{"compound": "4H-SiC", "system": "(F_{C}–B_{Si}) defect complex, 4H polytype, charge +2, Cs symmetry, local vibrational mode: the highest of 2, mostly of atoms other than the defect's B and F, in a phonon gap", "method": "r2SCAN meta-GGA", "remark": "its lab check passed, but had no case like this", "ν_harm [cm⁻¹]": 699, "mode wavenumber in the harmonic approximation (defect B as B-10 rather than B-11) [cm⁻¹]": 700}
{"compound": "sapphire (Al₂O₃)", "system": "Be_{Al}, defect charge -1, Be relaxes away from the ideal site", "method": "r2SCAN meta-GGA", "Be displacement from the ideal lattice site [Å]": 0.56}
{"compound": "Br-transfer step from adsorbed SiBr₃CH₃ to the Mo(110) surface, SiBr₃CH₃* → SiBr₂CH₃* + Br*", "method": "optB88-vdW//rev-vdW-DF2", "remark": "the same calculation in rev-vdW-DF2 missed its lab check; further bonds break past the saddle", "activation energy from the adsorbed reactant [eV]": 0.02, "apparent activation energy relative to the gas-phase reactant [eV]": -1.04}
{"compound": "Mn in place of W at the WSi₂(110) (tetragonal) / TiN(111) (Ti-terminated) coincidence interface", "system": "interfacial solute density of one atom per 0.71 nm², 4:9 surface cells in coincidence at 0.2°, TiN side strained by 1.2% and 0.4%", "method": "r2SCAN meta-GGA", "remark": "not checked against measurements; an idealized interface, with no sites tried inside the TiN", "energy change on moving the solute from a substitutional site in bulk WSi₂ to the most stable segregation site [eV]": -0.86}
{"compound": "Ir(111), with a quarter layer of O in fcc hollows (2×2)", "system": "C atom (bonded to 3 H and N; one of 6 alike) of intact adsorbed SiH(NMe2)3, coverage 0.98 per nm²", "method": "PBEsol ΔSCF on r2SCAN+rVV10 geometries", "remark": "its lab check passed, but had no case like this; at best metastable, as a reacted form is lower", "C 1s binding energy (referenced to the Fermi level, calibrated to one measured line) [eV]": 285.14}
{"compound": "clean β-Ga₂O₃(010) surface", "system": "surface Ga atom (bonded to 4 O; 1.5 Å below the surface's top heavy atom; one of 4 alike)", "method": "PBEsol ΔSCF on r2SCAN+rVV10 geometries", "remark": "its lab check passed, but had no case like this; the surface is metastable, as it has a lower form", "Ga 2p3/2 core-level shift with respect to the substrate line [eV]": -0.14}
{"compound": "Pca2_1 ZrO₂:Y with 6.25% Y on the cation sublattice and 1.56% compensating plus 3.12% uncompensated V_O on the O sublattice", "system": "cell and ions relaxed to zero stress, single Zr₃₀Y₂O₆₁ SQS cell, single-domain state, 1 along the long axis, 3 along P measured from the fluorite phase", "method": "r2SCAN+rVV10", "remark": "not checked against measurements", "elastic constant C11 [GPa]": 348, "elastic constant C22 [GPa]": 358, "elastic constant C33 [GPa]": 347, "elastic constant C23 [GPa]": 119, "elastic constant C13 [GPa]": 113, "elastic constant C12 [GPa]": 140}
{"compound": "Lu-doped layered hexagonal AlN (16.7% of cation sites, layers held flat)", "system": "epitaxially strained to the (0001) plane of the wurtzite phase at -3% biaxial strain, single Al₄₀Lu₈N₄₈ SQS", "method": "DFT (PBEsol)", "remark": "not checked against measurements", "unit-cell parameter a [Å]": 3.118, "c-axis length [Å]": 4.805}
{"compound": "bare TiN(100)", "system": "reaction MoCl5 → MoCl4* + Cl* at a full inhibitor layer of methanethiol (bound by MeSH → CH3S* + ½ H2; 6.2 per nm²), 1.78 nm² cell, gas at 10 Pa", "method": "transition-state theory on r2SCAN+rVV10", "remark": "not checked against measurements; from a constrained structure, not a true saddle; its electronic state is in doubt; the adsorbed precursor is ionized, so this holds only at about one per cell; the rate leaves out the wait in a deeper state, so may be far too fast; the top may be a constrained point on the way into the layer; with estimated vibrations", "Ea(from adsorbed state, 400 °C) in the Arrhenius rate law [eV]": 0.35, "log10 of the frequency factor for reaction of the adsorbed molecule in s⁻¹ at 400 °C": 12.2, "log10 of the first-order rate constant for reaction of the adsorbed species, in s⁻¹, at 400 °C": 9.5, "lg(rf / s⁻¹) per site, reverse reaction excluded, T = 400 °C": 4.1}
{"compound": "bare Ru(0001)", "system": "band of the symmetric N-C stretch of CH3 bonded to N (mixed with the rock of CH3 bonded to N; 4 modes per cell) at the reacting site after the step Hf(NMe2)4 → Hf(NMe2)3* + NMe2*, 1.0 nm² cell", "method": "r2SCAN+rVV10", "remark": "the product may have lower forms", "average length of the stretching bonds [Å]": 1.459, "bond-projected interatomic force constant in Cartesian coordinates [eV/Å²]": 18.7, "share of the assigned vibration in the band [%]": 57}
{"compound": "amorphous Si3N4 with 4.3 NH2 and 4.3 NH per nm²", "system": "reaction [C6H5S]* + Mo(CO)6 → [C6H5S]Mo(CO)5* + CO at a full inhibitor layer of benzenethiol (bound by PhSH + NH2* → C6H5S* + NH3; 3.4 per nm²), 1.16 nm² cell", "method": "ωB97M-V//r2SCAN+rVV10", "remark": "not checked against measurements; an unconfirmed saddle; its edge-sharing tetrahedra may be unusually reactive; one patch of a glass that a learned potential made; the slab has a lower form", "transition-state energy referenced to the reactants at infinite separation [eV]": 2.21, "activation energy Ea referenced to the adsorbed state [eV]": 2.76}
{"compound": "breaking of the Ge-O bond in a cluster model of GeO₂, GeCl(OH)₂-OGeH₃, on reaction with H₃PO₄ in the aqueous phase", "system": "3 extra explicit H2O, [etchant] = 1 M, associative pathway", "method": "ωB97M-V/SMD//B3LYP-D4", "remark": "this method missed its lab check; rough, as its top isn't a saddle", "largest free energy barrier at 25 °C measured from the reactants or any preceding minimum [kJ mol⁻¹]": 42.5, "log10 k (Eyring, per bond, k in s⁻¹, 25 °C, 1 M etchant)": 5.3, "Eyring log(k2/M⁻¹ s⁻¹) per bond at 25 °C and infinite dilution": 5.3}
{"compound": "Se–Hf pair (neutral atoms, isolated)", "system": "lowest-lying state found, measured from the free-atom dissociation limit", "method": "scalar-relativistic r2SCAN", "remark": "not checked against measurements", "interaction energy ΔE_int at 0.35 Å [eV]": 8429.1, "interaction energy ΔE_int at 0.4 Å [eV]": 5715.7, "interaction energy ΔE_int at 0.45 Å [eV]": 4015.7, "interaction energy ΔE_int at 0.5 Å [eV]": 2889.6, "interaction energy ΔE_int at 0.6 Å [eV]": 1525.8, "interaction energy ΔE_int at 0.7 Å [eV]": 840.4}
{"compound": "CoSi₂(132)", "system": "fluorite structure, unreconstructed, stoichiometric, vicinal to (111), terraces terminated by a complete Si-Co-Si trilayer, second most stable edge termination in PBEsol at mid-range chemical potentials, lowest-coordinated atom 5-fold Si", "method": "r2SCAN+rVV10 on rescaled PBEsol geometries", "remark": "not checked against measurements", "surface energy per unit area [J m⁻²]": 2.38}
{"compound": "single Ta-for-Mo substitution 1.7 Å deep in the Si-terminated (101̄1) slab of hexagonal MoSi₂", "method": "rev-vdW-DF2", "remark": "this method missed its lab check on pure metals", "E_f(Ta_Mo) with respect to solid Ta and Mo [eV]": -0.06, "energy of the impurity at this site relative to the same kind of site 4.6 Å deep (negative means more stable here) [eV]": -0.13}
{"compound": "freestanding (101)-oriented HfO₂ thin film 8 cation layers thick, cut from the ferroelectric orthorhombic Pca2_1 phase", "system": "polar c axis, F⁻ adsorption on the positive face and F-for-O substitution on the negative face, 2 of each per 36 Å² surface cell", "method": "LDA on r2SCAN+rVV10 geometries", "remark": "not checked against measurements; it may have no barrier to the lower form; only metastable", "E_vac at the face with positive polarisation charge referenced to E_vac at the face with negative polarisation charge [eV]": 0.36}
{"compound": "an isolated pair of neutral Kr and Pb atoms", "system": "lowest electronic state found, positive if the Pb end is positive", "method": "scalar-relativistic r2SCAN", "μ(R = 2.4 Å) [D]": -2.68, "μ(R = 2.6 Å) [D]": -2.13, "μ(R = 2.8 Å) [D]": -1.66, "μ(R = 3 Å) [D]": -1.28, "μ(R = 3.25 Å) [D]": -0.90}
{"compound": "PbNb3S6", "space_group": "P63/mcm", "system": "r2SCAN structure", "method": "LAK + Boltzmann transport with a constant relaxation time", "remark": "the same calculation in r2SCAN missed its lab check on Hall coefficients for a constant mean free path; so anisotropic that a polycrystal's value can lie far from the mean; numerically unsure, as it hardly conducts in one direction", "low-field Hall coefficient R0 for H ∥ a at T = 295 K [×10⁻¹⁰ m³/C]": 5.22, "initial slope dρ_H/dB of the ordinary Hall resistivity at 295 K for B ∥ c (negative if electron-like) [×10⁻¹⁰ m³/C]": 14.8, "ordinary Hall effect (OHE) coefficient averaged over orientations at 295 K (weak field, negative for electrons) [×10⁻¹⁰ m³/C]": 8.42}
{"compound": "InMe3 adsorbed on bare α-quartz SiO2(0001), closed by siloxane bridges", "system": "molecular adsorption, coverage 0.70 nm⁻²", "method": "r2SCAN+rVV10", "shortest bond from adsorbate In to surface O [Å]": 2.76}
{"compound": "SiClF₃ on the Ru/Si-terminated CsCl-type RuSi(110) surface", "method": "rev-vdW-DF2", "adsorbate F–Si bond length [Å]": 1.58, "adsorbate Si–Cl bond length [Å]": 2.02}
{"compound": "Si₂N₂O", "space_group": "Cmc2₁", "system": "V_{O}, M_tot = 0 μ_B at q = 0, M_tot = 1 μ_B at q = -1", "method": "r2SCAN meta-GGA", "remark": "such energies were too low in their lab check", "vertical optical transition energy for electron ionization at q = -1 [eV]": 1.65, "vertical PL energy, valence band hole captured by the defect at q = -1 [eV]": 3.98}
{"compound": "the gas-phase reaction SeCl(NEt2) → SeCl + NEt2", "method": "ωB97M(2)//PBE0-D3(BJ)", "remark": "not checked against measurements", "BDE at 298 K [kJ mol⁻¹]": 237.5}
{"compound": "In₂O₃ (amorphous)", "system": "O atom (bonded to 4 In; 3.63 Å from the defect) at an O vacancy holding two H (charge +2; as one H on metal and a hydroxyl; the missing O was bonded to 4 In; nearest metals In at 2.0 Å, In at 2.3 Å, In at 2.4 Å, In at 3.0 Å and In at 3.7 Å)", "method": "r2SCAN meta-GGA", "remark": "not checked against measurements; a learned potential made the glass; without the cell's charged background, about 0.2 eV higher per unit of positive charge; with the core hole its sign may differ", "initial-state contribution to the O 1s binding energy shift from the average over O atoms in the defect-free film [eV]": 0.13, "initial-state ΔBE(O 1s) vs. the same atom without the defect [eV]": 0.05}
{"compound": "rutile TiO₂ supercell of 12 formula units with 3 Ti replaced by Ga and another 1 Ga added interstitially", "system": "most stable configuration found, cell and ions fully relaxed, P1 symmetry, ideal rutile axes (a ≤ b)", "method": "DFT (PBEsol)", "remark": "the same calculation in PBEsol on the r2SCAN+rVV10 structure missed its lab check; the rutile cell can't hold a distortion that may lower it", "optical dielectric constant along the a axis": 5.89, "electronic dielectric constant ε∞ along b": 5.88, "electronic (ion-clamped) permittivity along c": 6.91}
{"compound": "multilayer WSe₂ with 5 layers in AbA-CaC-AbA-CaC-AbA registry", "system": "stacking order: bottom → top, anions: uppercase", "method": "DFT-LDA", "remark": "not checked against measurements; the LDA lacks long-range dispersion", "interlayer binding energy per unit area per interface [meV Å⁻²]": 12.43}
{"compound": "CuAl₂", "space_group": "I4/mcm", "system": "suspended (110)-oriented film, 1.98 nm in thickness,, 19-atomic-layer slab, both surfaces Al-terminated, unrelaxed spacing of 0.77 Å to the subsurface Cu layer, T = 300 K, transport along [001]", "method": "r2SCAN meta-GGA", "remark": "not checked against measurements", "width-normalised Sharvin conductance GSh/W [G₀/nm]": 26.0, "ballistic conductance per unit area [×10¹⁵ S/m²]": 1.02, "ratio of ballistic conductance per cross-sectional area to that of the bulk": 0.913, "electrical conductivity normalized to the bulk value for the same constant relaxation time": 0.791}
{"compound": "A-type La₂O₃", "system": "Snᵢ, most stable configuration on the diffusion path", "method": "HSE06 hybrid DFT", "remark": "a rival form or path lies close; not checked against measurements", "relaxation volume of the defect with charge +4, electron chemical potential at the VBM [Å3]": 35.8, "trace of the relaxation volume tensor for q = +4, EF at the CBM [Å3]": 39.1}
{"compound": "rutile TiO₂", "system": "Y_{Ti}, charge -1, atom: O with 2 Ti at 1.89 to 1.90 Å and 1 Y at 2.19 Å, 2.2 Å from the defect", "method": "PBEsol ΔSCF on r2SCAN geometries", "remark": "such values missed their lab check", "O 1s core-level shift relative to the perfect crystal [eV]": -0.16}
{"compound": "Ti–Pd pair (neutral atoms, isolated)", "system": "lowest electronic state found, classical scattering, repulsive part of the potential, vs. center-of-mass energy", "method": "scalar-relativistic PBE0", "remark": "not checked against measurements", "transport cross section at 100 eV [Å²]": 3.79, "transport cross section at 300 eV [Å²]": 2.41, "transport cross section at 1000 eV [Å²]": 1.36, "transport cross section at 3000 eV [Å²]": 0.701}
{"compound": "gas-phase ligand-exchange reaction In(CH₃)₃ + SiCl₄ → In(CH₃)₂Cl + SiCl₃CH₃", "method": "ωB97X-D3(BJ)", "ΔS of reaction at 1 bar and 298 K [J/(mol K)]": 1.3, "zero-point energy correction to the reaction enthalpy [kJ mol⁻¹]": 5.5}
{"compound": "the gas-phase dissociation Ti(OEt)3⁻ → Ti(OEt)2⁻ + OEt", "method": "ωB97M-V//ωB97X-D3(BJ)", "remark": "not checked against measurements; a structure keeps a stray imaginary mode", "0 K dissociation energy [eV]": 4.05}
{"compound": "gas-phase dissociative ionization e⁻ + BMe2(NMe3) → BMe2⁺ + NMe3 + 2 e⁻", "method": "ωB97M-V//ωB97X-D3(BJ)", "remark": "not checked against measurements", "thermochemical onset at 0 K [eV]": 6.87}